Calculated properties

Within r2SCAN, orthorhombic BaNi2Ga2 in Fddd is found to have a unscreened plasma energy of free electrons of 3.43 eV, a least unscreened plasma energy over polarisations of 3.37 eV, a lowest plasmon of 11.44 eV, a plasmonic quality −ε1/ε2 at 633 nm of 0.50, a sunlight absorbed by an opaque piece of 42 % and a daylight through a 10 nm film of 42 %.